First-principles data

[r2SCAN+U shifted to the HSE06 gap] ilmenite-type manganese metastannate: calculated E_onset − Eg = 0.64 eV, photon energy hν at the 10 per micron onset of direct absorption = 4.57 eV, coefficient of direct absorption for 589 nm light = 0.00 per μm, limiting efficiency of a 0.5-micrometre-thick solar cell based on the direct absorption spectrum = 5.7 %
[r2SCAN shifted to the HSE06 gap] B4InO7 (space group Pmn2_1): calculated E_onset − Eg = 0.01 eV, photon energy hν at the 10 per micron onset of direct absorption = 1.82 eV